Calculated properties

Calculations on GaN (space group F-43m) (in tension along [100], other stresses relaxed) with RPBE (remark: not checked against measurements; in r2SCAN an instability sets in before the peak) yield an engineering strain corresponding to the ideal tensile strength of 40 %.

With r²SCAN, we obtain for CaO (burnt lime) (space group #225) ([100] tensile deformation with full transverse and shear relaxation) (remark: not checked against measurements; in r2SCAN an instability sets in before the peak) an engineering strain corresponding to the ideal tensile strength of 17.5 %.

Calculations on SiO2 (silicon(IV) oxide) (space group #136) (rutile-type structure, uniaxial tension along [110], other stresses relaxed) with r²SCAN (remark: not checked against measurements; in r2SCAN an instability sets in before the peak) yield an engineering strain corresponding to the ideal tensile strength of 15 %.

With RPBE, we obtain for ZrB2 (zirconium boride) (space group #191) (AlB2 structure, under uniaxial tensile stress along [10-10]) (remark: not checked against measurements) an engineering strain corresponding to the ideal tensile strength of 10.9 %.